Computed values

Within HSE06 ΔSCF on r2SCAN+rVV10 geometries, an F atom (in CF2; bonded to C; one of 2 alike) of reacted CF4 (split into CF2 (on N) and 2 × F (on Si)) on bare (0001) β-Si3N4 (θ = 0.67 nm⁻²) (remark: not checked against measurements; the surface is metastable, as it has a lower form; other products may be lower) is found to have a core-level F 1s binding-energy shift (relative to F bonded to C in gaseous CF4) of -1.81 eV.